Simulation summary

Q: What does r²SCAN give for Ta₄SnC₂As (P-6m2) ((0001) in-plane biaxial strain of +1.6%)?
A: The strain component in the direction normal to (0001) is -1.563 %.

Q: What does HSE give for La₃LuSc₂O₉ (P3m1) ((0001) in-plane biaxial strain of -1%)?
A: The strain component in the direction normal to (0001) is 1.141 %.

Task: estimate the r2SCAN+rVV10 result for Ti2ZrSe2Te4 (P3m1) (+1.6% biaxial strain in the (0001) plane).
Answer: strain component in the direction normal to (0001) -1.010 %

Q: What does HSE give for hexagonal chromium disilicide ((0001) in-plane biaxial strain of -0.75%)?
A: The strain component in the direction normal to (0001) is 0.405 %.

Task: estimate the r²SCAN result for Mo₂In₂C (P6₃/mmc) ((0001) in-plane biaxial strain of +2%).
Answer: strain component in the direction normal to (0001) -1.124 %

Q: What does r²SCAN give for ZrTi6Sn4 (R-3m) (+2% biaxial strain in the (0001) plane)?
A: The strain component in the direction normal to (0001) is -0.993 %.

Q: What does HSE give for SrMgZnF₆ (P312) ((0001) in-plane biaxial strain of +0.5%)?
A: The strain component in the direction normal to (0001) is -0.621 %.

Task: estimate the r2SCAN+D3(BJ) result for GeBi₆Te₁₀ (R-3m) ((0001) in-plane biaxial strain of -1.2%).
Answer: strain component in the direction normal to (0001) 1.279 %